monoclinic TiMo8(100) surface (C2/m), 12.0 Å thick layer
functional: HSE06
calculated Eg: 0.00 eV

In2GeSTe2 (I4mm)
functional: r2SCAN+SOC
calculated Eg: 0.00 eV

cubic CaAuAgIn(110) surface (F-43m), 4.9 Å thick layer
functional: PBEsol
calculated Eg: 0.00 eV

tetragonal Au3Cu2Ge (P4/mmm)
functional: SCAN+rVV10
calculated Eg: 0.00 eV

KNa4I5 (Immm)
functional: r2SCAN
calculated Eg: 4.35 eV

orthorhombic BaZnIn4 (Cmcm)
functional: HSE12s
calculated Eg: 0.00 eV

monoclinic Y3Co2Sn3(010) surface (C2/m), 10.8 Å thick layer
functional: HSE06
calculated Eg: 0.00 eV

orthorhombic Pb2SnS3 (Immm)
functional: HSE06
calculated Eg: 0.40 eV

trigonal NiAl (nickel monoaluminide) (P3m1), (11-20) surface, 4.1 Å thick layer
functional: LDA
calculated Eg: 0.00 eV
expt.: bulk NiAl (CsCl structure, Pm-3m): band gap = 0 eV (metallic, no gap)

KNaPdS2 (Cmc21), (010) surface, 11.0 Å film
functional: HSE06
calculated Eg: 1.28 eV

tetragonal YNi2Cu4(101) surface (I4/mmm), 11.3 Å thick layer
functional: mBEEF
calculated Eg: 0.00 eV

tetragonal ZrRhAg2 (I4/mmm)
functional: HSE06
calculated Eg: 0.00 eV

monoclinic Zn2Hg2STe3 (Cm)
functional: HSE06
calculated Eg: 0.17 eV

orthorhombic SiS2 (silicon disulfide) (Pna21), (110) surface, 13.9 Å thick layer
functional: HSE06
calculated Eg: 2.06 eV

Ca2Ni2Ge, (100) film, about 9 Å thick (on the ordered crystal's own axes), with Li for the outermost Ca
functional: HSE03
calculated Eg: 0.00 eV

trigonal RbGaPH(11-20) surface (P3m1), 3.9 Å thick layer
functional: HISS
calculated Eg: 2.91 eV

trigonal Sc6SnPbS (P3m1)
functional: LDA (VWN)
calculated Eg: 0.00 eV

tetragonal Y3ScIr4(110) surface (P4/mmm), 6.9 Å thick layer
functional: HSE06
calculated Eg: 0.00 eV

Zn2ZrGe2 (Cmcm), (001) surface, 5.7 Å film
functional: HSE06
calculated Eg: 0.00 eV

orthorhombic Na3Sr2CaSb2Bi(010) surface (Amm2), 7.0 Å thick layer
functional: HISS
calculated Eg: 0.76 eV

TmNi2P2 (I4/mmm), (100) surface, 3.8 Å film
functional: vdW-DF-cx+U+SOC
calculated Eg: 0.00 eV

trigonal In3AlN3P(11-20) surface (P3m1), 7.1 Å thick layer
functional: vdW-DF2
calculated Eg: 0.57 eV

HfZr2Rh3 (Immm), (010) surface, 8.7 Å film
functional: HSE06
calculated Eg: 0.00 eV

rhombohedral Cd5S3Te2 (R3m)
functional: HSE06
calculated Eg: 0.69 eV
expt.: CdS0.6Te0.4 (alloy): optical gap = 1.54 eV (film, direct allowed transition, Tauc plot)